crystal  space group  method  result
rhombohedral Rb2Pb(SeO4)2  #166  HSE06  calculated min. direct gap 5.68 eV; calculated fundamental gap including spin–orbit effects 4.85 eV; calculated minimum direct band gap with spin-orbit coupling 5.23 eV
orthorhombic PdPt3Zn7  #63  r²SCAN  interband ε_2 at 0.5 eV 103; interband ε_2 at 0.75 eV 66; interband ε_2 at 1 eV 38; interband ε_2 at 1.25 eV 25; interband ε_2 at 1.5 eV 16; interband ε_2 at 2 eV 12
L21 Co2MnAl  -  r²SCAN  plasma frequency 2.20 eV; root-mean-square Fermi velocity 2.32 ×10⁵ m/s; ρ_0 × λ 26.6 ×10⁻¹⁶ Ω m²; transport spin polarisation 50 %
monoclinic C12H18BrNO3  #4  r²SCAN+rVV10  average Bader volume of C 8.2 Å³; average Bader volume of H 6.5 Å³; average Bader volume of O 16.2 Å³; average Bader volume of N 11.0 Å³; average Bader volume of Br 38.3 Å³
BaNb2O3(PO4)2  R-3m  r²SCAN  EFG V_zz (Ba) -2.06 ×10²¹ V/m²; electric field gradient asymmetry η at the barium nucleus 0.00; Ba quadrupolar coupling magnitude 11.8 MHz; highest pure quadrupole resonance frequency of barium 5.88 MHz; EFG V_zz (Nb) -2.84 ×10²¹ V/m²; electric field gradient asymmetry η at the niobium nucleus 0.00
orthorhombic CsAgNpSe3  #63  r²SCAN+rVV10  effective density of states in the valence band at 300 K 5e+19 cm^-3; splitting between the top valence band and the next same-spin band 0.02 eV; energy separation between the spin-up and spin-down valence-band maxima 0.16 eV
hexagonal Zr5Pb3Si  #193  r²SCAN  plasma frequency 2.63 eV; root-mean-square Fermi velocity 3.13 ×10⁵ m/s; ρ_0 × λ 23.7 ×10⁻¹⁶ Ω m²; smallest intraband plasma frequency 2.11 eV; largest principal plasma frequency 3.44 eV; ρλ product along the best axis 15.8 ×10⁻¹⁶ Ω m²
CrAmO6  C2  r²SCAN+rVV10  C44 20.0 GPa; C55 15.4 GPa; C66 27.5 GPa; C15 -4.4 GPa; C25 3.8 GPa; C35 -4.6 GPa
triclinic Rb2Pb4O7  #2  r²SCAN  E_hull 0.0 meV per atom; cohesive energy per atom 3.78 eV atom⁻¹; crystal density 7.40 g/cc; energy of formation including the spin-orbit interaction -1.199 eV atom⁻¹
hexagonal Y3Rh2PtZn3  #189  r²SCAN  EFG V_zz (Y) -1.89 ×10²¹ V/m²; electric field gradient asymmetry η at the yttrium nucleus 0.11; EFG V_zz (Rh) 9.62 ×10²¹ V/m²; electric field gradient asymmetry η at the rhodium nucleus 0.00; EFG V_zz (Zn) -1.43 ×10²¹ V/m²; electric field gradient asymmetry η at the zinc nucleus 0.92
tetragonal ordered Zr0.5Ti0.5Cu2  #123  r²SCAN  Ti quadrupolar coupling magnitude 15.4 MHz; highest pure quadrupole resonance frequency of titanium 3.30 MHz
monoclinic MgInSn4  #12  r²SCAN  Sn–Sn nearest-neighbor distance 3.03 Å; In–Sn nearest-neighbor distance 3.08 Å; Mg–Sn nearest-neighbor distance 3.09 Å